Calculated properties

SevenNet-0 (machine-learned potential) gives a Sn-for-Al substitution (Sn_{Al}) in orthorhombic NbCo3Ni3Al (Amm2, orthorhombic) (1 of 4 replaced) a substitution energy of 1.0 eV.

HSE06 predicts that monoclinic FePdSb4 (P21/c, monoclinic) has a density of states within about 0.4 eV of the Fermi level of 0.298 states/eV per atom.

HSE06 gives monoclinic BiAlTe3 (P21/m, monoclinic) a theoretical band gap of 0.6 eV.

HSE03 predicts that a Bi-for-Mn substitution (Bi_{Mn}) in orthorhombic LaMn2SiN (Cmcm, orthorhombic) (1 of 12 replaced) (remark: not the ground state) has a net spin moment of the cell of 34.17 μB and a largest spin moment on one atom of 3.414 μB.

r2SCAN predicts that rhombohedral YMo3WCu3O12 (R-3, rhombohedral) has a density of states within about 0.4 eV of the Fermi level of 0.491 states/eV per atom and an energy of mixing from YW4Cu3O12 and YMo4Cu3O12 in the Im-3 structure of -10.05 meV/atom.

rVV10 gives monoclinic Hf2SnSe5Te (Cm, monoclinic) a formation energy of -0.9 eV per atom.

r2SCAN gives orthorhombic Zr3MoN6 (Cmc21, orthorhombic) a mean electron effective mass of 0.97 electron masses.

PBEsol predicts that a neutral Zn monovacancy (V_{Zn}) (site 1 of 3) in tetragonal Ca2MgZn4Al3 (P-4m2, tetragonal) (30-site supercell) has a density of states within about 0.4 eV of the Fermi level of 0.447 states/eV per atom.

PBEsol gives the (110) surface of V3Ru2 (P4/mmm) (8.4 Å film) a surface energy of 2.9 J/m².

PBEsol gives a (001)-oriented orthorhombic AuAg3 surface (Cmcm, orthorhombic) (film thickness 7.1 Å) a surface energy of 1.0 J/m².

HSE12s gives a (001)-oriented orthorhombic BaZnSn2 surface (Cmcm, orthorhombic) (film thickness 7.1 Å) (remark: doubtful) a work function of 3.9 eV.

r2SCAN gives the (100) surface of La2AgGa2 (P4/mbm) (14.2 Å film) a work function of 3.1 eV.

r2SCAN gives a (001)-oriented monoclinic NiNbO4 surface (C2/m, monoclinic) (film thickness 12.2 Å) a net magnetic moment of 0.2 μB per atom.

HSE06 predicts that a neutral Zn antisite on the Ir site (Zn_{Ir}) in orthorhombic YIrZn (Cmcm, orthorhombic) (36-site supercell, all Δμ = 0 relative to the elemental phases) (remark: doubtful: it includes the strain energy of another functional's geometry) has a formation energy of 0.9 eV.

HSE06 predicts that a (001)-oriented tetragonal TiGaAl surface (I41/amd, tetragonal) (film thickness 18.0 Å) has a work function of 4.2 eV.

PBEsol predicts that Ag substituting for Fe in L12 Fe3Ga (Pm-3m) (1 in 24) has a substitution energy of 1.1 eV.